First-principles data

Within DFT (PBEsol), the band of the O-H stretch of hydrogen-bonded OH bonded to Si (one mode per cell) at the reacting site before the step O-Ru(C5H5)* + H2O → O-Ru(OH)* + CpH (earlier: RuCp2 binds at O-H and loses Cp as CpH) on Q³ α-cristobalite SiO2(101) surface (4.9 SiOH nm⁻²) (slab model with a cell area of 1.6 nm²) (remark: such values missed their lab check in r2SCAN+rVV10) is found to have a harm. freq. of 3279 1/cm.
The band of the torsion of OH bonded to Hf (mixed with the motion of the slab's own bonds; one mode per cell) at the reacting site before the step O-H* + SiH3(NSi2H6) → O-SiH3* + disilazane on hydroxylated monoclinic HfO2(-111), with 2.3 terminal OH and 2.3 bridging OH per nm² (1.3 nm² cell) was studied in DFT (PBEsol) (remark: such values missed their lab check in r2SCAN+rVV10; less sure, as it couples to atoms that were held), where its harm. freq. equals 553 1/cm.